Calculated properties

At the r2SCAN+rVV10 level, C18H22NiO14 (space group #2) shows an electron effective mass of 5.00 m0.
According to r²SCAN, CsTl2MgF5 (space group Immm) has an electron effective mass of 0.65 m0.
According to r2SCAN+rVV10, AgCs2P (space group #63) has an electron effective mass of 0.41 m0.
At the r²SCAN level, FrPbCO3F (space group #187) shows an electron effective mass of 0.57 m0.
According to r2SCAN+rVV10, CaSr5Te6 (space group #12) has an electron effective mass of 0.36 m0.
At the r2SCAN+rVV10 level, BaNd2S4 (space group Pnma) shows an electron effective mass of 0.58 m0.
At the r2SCAN+rVV10 level, Rb4As2S5 (space group #8) shows an electron effective mass of 1.10 m0.
At the r2SCAN+rVV10 level, C30H24N4 (space group #2) shows an electron effective mass of 4.20 m0.
At the r²SCAN level, IrK3O3 (space group #194) shows an electron effective mass of 7.10 m0.
According to r²SCAN, hafnium tetrafluoride (HfF4) (space group #14) has an electron effective mass of 2.70 m0.
At the r²SCAN level, TmHo2TbN4 (space group #10) shows an electron effective mass of 0.19 m0.
According to r²SCAN, ReFr5O6 (space group #12) has an electron effective mass of 0.42 m0.
At the r2SCAN+rVV10 level, PbBiO5N (space group #8) shows an electron effective mass of 1.20 m0.
According to r²SCAN, SrZnOSe (space group P63mc) has an electron effective mass of 0.22 m0.
At the r²SCAN level, PtAg3F7 (space group #8) shows an electron effective mass of 0.65 m0.
According to r2SCAN+U, Ti4MgO8 (space group #1) has an electron effective mass of 5.70 m0.
According to r2SCAN+rVV10, IrSbSe4 (space group #12) has an electron effective mass of 0.68 m0.
According to r2SCAN+rVV10, C16H10F4I2N6O2 (space group #2) has an electron effective mass of 5.20 m0.
At the r²SCAN level, Na3CoSn3S8 (space group R-3m) shows an electron effective mass of 1.10 m0.
According to r²SCAN, MoPaNa2O6 (space group #12) has an electron effective mass of 2.20 m0.
At the r²SCAN level, PbFCl-type NdSeF shows an electron effective mass of 0.39 m0.
At the r2SCAN+rVV10 level, ScTb2Na3Te6 (space group #12) shows an electron effective mass of 0.54 m0.
According to r2SCAN+rVV10, C24H36N2O4S2 (space group P-1) has an electron effective mass of 3.70 m0.
At the r2SCAN+rVV10 level, SnThI6 (space group #163) shows an electron effective mass of 0.89 m0.